We ran r2SCAN+rVV10 on Hf35.2Al3.9O30.5N30.5 glass (remark: a learned potential made the glass) and found that its Cahill–Pohl κ_min at room temperature is 0.92 W/(m K), its Cahill-Pohl minimum thermal conductivity at high temperature is 1.0 W/(m K), its longitudinal sound speed cL is 4.92 km/s and its vT is 2.58 km/s.
When amorphous Ti72Si28 oxide is calculated with r2SCAN+rVV10 (remark: a learned potential made the glass), the Cahill–Pohl κ_min at room temperature is 1.1 W/(m K), the Cahill-Pohl minimum thermal conductivity at high temperature is 1.3 W/(m K), the longitudinal sound speed cL is 5.93 km/s and the vT is 3.29 km/s.